Relaxed structures from a DFT study of a free-standing (112) film of 8 cation layers cut from tetragonal (P42/nmc) ZrO2; indexed on a 3.6 × 3.6 × 5.2 Å cell, with 3 × (O replaced by 2 F) on each face per 37 Å² cell

They can include metastable forms, forms that only their symmetry keeps from distorting, and reference structures, such as a clean host or a free molecule. Many lattices were held, and may come from another functional. Learned potentials proposed many of the starting structures, and made any amorphous part.

A film (12 F, 26 O and 16 Zr atoms), relaxed in r2SCAN+rVV10:
54
Lattice="5.0837 0 0 0 7.2749 0 0 0 31" pbc="T T F"
F 1.255 4.23 7.022
F 2.793 2.144 7.675
F 3.806 7.019 7.851
Zr 2.174 3.915 8.637
F 4.043 4.617 8.908
Zr 2.478 0.443 9.032
F 0.77 2.056 8.983
O 1.441 5.984 9.045
F 3.287 2.252 9.99
O 1.391 3.94 10.538
O 3.636 7.071 10.586
Zr 0.17 5.807 10.694
O 1.171 0.557 10.947
Zr 0.087 2.395 11.069
O 4.142 4.198 11.453
O 1.246 5.741 12.46
Zr 2.513 0.395 12.564
O 3.996 1.801 12.633
O 1.377 2.5 12.781
Zr 2.639 4.209 12.81
O 3.703 6.122 13.136
O 1.448 0.323 14.308
O 3.909 3.861 14.38
Zr 0.144 2.287 14.581
Zr 0.088 5.999 14.557
O 1.396 4.362 14.702
O 4.122 0.64 15.004
O 1.531 2.21 16.096
O 3.962 5.725 16.218
Zr 2.676 0.555 16.415
Zr 2.638 4.129 16.402
O 1.411 6.186 16.548
O 4.012 2.587 16.63
O 3.798 0.33 18.136
O 1.342 4.002 18.055
Zr 0.073 6.055 18.098
O 1.235 0.794 18.394
Zr 5.03 2.436 18.41
O 3.846 4.479 18.449
O 3.486 2.331 19.718
O 1.088 5.869 19.855
Zr 2.496 4.249 20.002
Zr 2.417 0.626 20.092
O 1.06 2.714 20.306
O 3.515 6.185 20.449
F 4.102 4.037 21.562
O 1.219 0.449 21.73
Zr 5.025 6.155 21.801
F 3.94 0.923 21.883
F 1.42 4.652 22.036
Zr 0.412 2.4 22.324
F 2.18 2.472 23.011
F 4.48 6.041 23.604
F 4.719 2.862 23.978

A film (12 F, 26 O and 16 Zr atoms), relaxed in r2SCAN+rVV10:
54
Lattice="5.0837 0 0 0 7.2749 0 0 0 30.5" pbc="T T F"
F 1.218 4.236 7
F 3.462 6.929 7.377
F 2.83 2.204 7.489
Zr 2.27 3.959 8.536
Zr 2.568 0.476 8.839
F 0.817 1.909 8.832
F 4.118 4.751 8.772
O 1.568 5.966 9.054
F 3.34 2.346 9.735
O 3.992 0.032 10.205
O 1.417 3.827 10.424
Zr 0.204 5.782 10.594
O 1.386 0.561 10.9
Zr 0.082 2.223 10.879
O 4.166 4.143 11.243
O 3.874 1.868 12.424
O 1.294 5.684 12.359
Zr 2.607 4.092 12.492
Zr 2.479 0.374 12.635
O 1.272 2.462 12.704
O 3.782 6.098 12.778
O 1.164 0.296 14.187
O 3.737 3.878 14.192
Zr 5.045 2.252 14.416
Zr 5.021 5.905 14.396
O 3.741 0.628 14.638
O 1.176 4.255 14.595
O 1.236 2.089 16.065
Zr 2.511 4.11 16.146
O 3.802 5.726 16.06
Zr 2.539 0.518 16.287
O 3.809 2.54 16.382
O 1.266 6.157 16.407
O 3.975 0.424 17.741
O 1.342 3.956 17.843
Zr 5.062 6.023 18.016
Zr 5.021 2.305 18.125
O 3.898 4.313 18.231
O 1.351 0.702 18.345
Zr 2.467 4.184 19.646
O 3.561 2.199 19.672
O 1.094 5.726 19.738
O 3.628 6.212 20.02
O 1.015 2.758 20.053
Zr 2.237 0.501 20.188
O 0.325 0.596 21.082
F 3.569 4.162 21.535
Zr 4.812 2.394 21.688
Zr 5.012 5.972 21.67
F 2.899 1.527 21.957
F 1.973 6.404 21.981
F 0.86 4.162 22.139
F 4.36 6.381 23.385
F 0.108 2.027 23.5

A film (12 F, 26 O and 16 Zr atoms), relaxed in r2SCAN+rVV10:
54
Lattice="5.0837 0 0 0 7.2749 0 0 0 30.6" pbc="T T F"
F 2.637 0.756 6.984
F 1.812 3.68 7.102
F 3.397 5.901 8.343
F 0.352 1.257 8.536
F 4.511 3.656 8.505
Zr 2.266 0.393 8.798
Zr 2.468 4.091 8.814
F 1.024 5.9 8.954
O 2.861 2.191 9.403
Zr 4.776 2.29 10.301
O 3.551 0.024 10.437
O 1.082 3.852 10.468
O 3.631 4.338 10.746
O 1.016 0.581 10.82
Zr 5.008 5.873 10.845
O 3.876 2.092 12.13
O 1.34 5.736 12.283
Zr 2.485 0.491 12.358
Zr 2.527 4.019 12.477
O 3.878 6.101 12.645
O 1.421 2.361 12.75
O 1.263 0.264 14.111
O 3.825 3.893 14.073
Zr 0.029 2.269 14.262
Zr 0.019 5.931 14.298
O 3.779 0.707 14.405
O 1.282 4.308 14.438
O 1.285 2.169 15.893
O 3.79 5.799 15.87
Zr 2.537 0.539 16.046
Zr 2.539 4.12 16.098
O 3.814 2.502 16.286
O 1.264 6.149 16.283
O 3.71 0.328 17.759
O 1.286 3.97 17.759
Zr 5.04 6.051 17.851
Zr 4.994 2.399 18.006
O 1.15 0.75 18.116
O 3.784 4.427 18.06
O 3.484 2.298 19.377
O 1.102 5.836 19.526
Zr 2.404 0.604 19.741
Zr 2.466 4.196 19.664
O 1.046 2.678 19.97
O 3.575 6.174 20.014
F 4.094 4.024 21.203
O 1.224 0.408 21.398
Zr 5.024 6.125 21.453
F 3.934 0.871 21.551
F 1.429 4.63 21.69
Zr 0.399 2.357 21.973
F 2.17 2.443 22.654
F 4.466 5.998 23.252
F 4.707 2.86 23.616
